Compound  Case  Functional  Remark  Result
amorphous In-Ga oxide (In:Ga = 2:1)  O atom (bonded to 2 In and 2 Ga; 3.34 Å from the defect) at an O vacancy (charge 0; the missing O was bonded to 1 In and 2 Ga; nearest metals In at 1.8 Å, Ga at 1.8 Å, Ga at 2.7 Å, Ga at 3.0 Å and In at 3.6 Å)  LAK on r2SCAN geometries  such values missed their lab check; a learned potential made the glass; the structure isn't a minimum in HSE06; it may ionize in a larger cell  nuclear quadrupole coupling constant C_Q of ¹⁷O -1.09 MHz
amorphous In-Ga-Zn-O (In:Ga:Zn = 4:1:1)  O atom (bonded to 2 In, 1 Ga and 1 Zn; 3.74 Å from the defect) at interstitial H (charge +1; as a hydroxyl; nearest metals In at 2.4 Å, In at 2.6 Å, In at 2.7 Å, Ga at 2.8 Å and Ga at 2.8 Å)  r2SCAN meta-GGA  such values missed their lab check; a learned potential made the glass; includes a lasting rearrangement of the glass  nuclear quadrupole coupling constant C_Q of ¹⁷O 3.67 MHz; EFG tensor asymmetry 0.47